Compound & Space group & Method & Result \\
\hline
NaO2 & Pnnm & r2SCAN & d$_{NN}$(O–O) 1.33 Å; d$_{NN}$(Na–O) 2.36 Å \\
orthorhombic InBiLa$_{2}$O$_{7}$ & Imma & r2SCAN & d$_{NN}$(Bi–O) 2.09 Å; d$_{NN}$(In–O) 2.16 Å; d$_{NN}$(La–O) 2.34 Å \\
BiSeBr & Pnma & r2SCAN+rVV10 & d$_{NN}$(Bi–Se) 2.73 Å; d$_{NN}$(Bi–Br) 3.06 Å \\
orthorhombic Zn$_{3}$Cs$_{2}$S$_{4}$ & Ibam & r2SCAN+rVV10 & d$_{NN}$(Zn–S) 2.32 Å; d$_{NN}$(Cs–S) 3.52 Å \\
monoclinic Sr$_{2}$NaIO$_{6}$ & P2$_{1}$/c & r2SCAN & d$_{NN}$(I–O) 1.88 Å; d$_{NN}$(Na–O) 2.28 Å; d$_{NN}$(Sr–O) 2.54 Å \\
tetragonal W$_{2}$Ca$_{3}$N$_{6}$ & I4/mmm & r2SCAN & d$_{NN}$(W–N) 1.81 Å; d$_{NN}$(Ca–N) 2.40 Å \\
rhombohedral YLiSe$_{2}$ & R$\bar{3}$m & r2SCAN & d$_{NN}$(Li–Se) 2.85 Å; d$_{NN}$(Y–Se) 2.86 Å \\
orthorhombic Au$_{2}$Ac$_{3}$ & Pnma & r2SCAN & d$_{NN}$(Ac–Au) 3.26 Å \\
tetragonal NaBa$_{4}$CuO$_{10}$C$_{2}$ & I$\bar{4}$2m & r2SCAN & d$_{NN}$(C–O) 1.28 Å; d$_{NN}$(Cu–O) 1.84 Å; d$_{NN}$(Na–O) 2.28 Å; d$_{NN}$(Ba–O) 2.73 Å \\
high-temperature monoclinic BiPO$_{4}$ & - & r2SCAN & d$_{NN}$(P–O) 1.53 Å; d$_{NN}$(Bi–O) 2.18 Å \\
orthorhombic SnNi$_{2}$P & Pnma & r2SCAN & d$_{NN}$(Ni–P) 2.18 Å; d$_{NN}$(Ni–Sn) 2.57 Å \\
monoclinic Bi$_{2}$OF$_{4}$ & C2/c & r2SCAN+rVV10 & d$_{NN}$(Bi–O) 2.27 Å; d$_{NN}$(Bi–F) 2.30 Å \\